| compound | space group | system | functional | remark | result |
|---|---|---|---|---|---|
| Zr$_2$InN | P6$_3$/mmc, hexagonal | -0.75% [0001] uniaxial strain | r²SCAN | - | volume per atom 17.4 A^3/atom |
| Ga$_4$Se$_7$S | P1, triclinic | - | MS0 | doubtful | harmonic average of the effective mass of holes over crystal directions 1.626 mₑ |
| NbPtAg$_4$ | F$\bar{4}$3m, cubic | - | PET-OMat-S (machine-learned potential) | without LO-TO splitting | maximum zone-center phonon frequency (no LO-TO splitting) 316 1/cm |
| MgHfIrGa | F$\bar{4}$3m, cubic | - | DFT-LDA | - | lowest Γ-point phonon frequency excluding acoustic modes (imaginary reported as negative) 145.8 1/cm |